{"compound": "HfZrO4 (hafnium zirconium oxide)", "space_group": "Pc", "system": "Ta-Y pair (Ta_Hf–Y_Hf), polar orthorhombic phase, Hf and Zr in alternate (001) planes, charge +1, spin 1/2, about C1 symmetry, nucleus: O with 2 Hf at 2.12 to 2.21 Å, 1 Zr at 2.28 Å and 1 O at 2.33 Å, with the most spin", "method": "DFT-HSE06", "remark": "a lower, rearranged state exists", "p-projected spin magnetization within the atom's PAW sphere [electrons]": 0.478}
{"compound": "baddeleyite-type HfO2", "system": "Nb-Sc pair (Nb_Hf–Sc_Hf), charge -1, spin 1/2, about C1 symmetry, nucleus: O with 1 Nb at 1.96 Å, 1 Hf at 2.10 Å and 1 Sc at 2.10 Å, 1.96 Å from the atom with the most spin", "method": "DFT-HSE06", "p-projected spin magnetization within the atom's PAW sphere [electrons]": 0.001}
{"compound": "corundum (Al2O3)", "system": "Mg-Zn pair (Mg_Al–Zn_Al), charge -1, spin 1/2, about C1 symmetry, nucleus: O with 2 Al at 1.86 to 1.97 Å, 1 Mg at 1.98 Å and 1 Zn at 2.08 Å, with the most spin", "method": "DFT-HSE06", "remark": "HSE06, which gave the structure, may spread the hole too far", "p-projected spin magnetization within the atom's PAW sphere [electrons]": 0.459}
{"compound": "low quartz (SiO2)", "system": "Hf-Hf pair (Hf_Si–Hf_Si), charge +1, spin 1/2, about C1 symmetry, nucleus: O with 1 Si at 1.61 Å and 1 Hf at 1.90 Å, 2.51 Å from the atom with the most spin", "method": "DFT-HSE06", "p-projected spin magnetization within the atom's PAW sphere [electrons]": 0.045}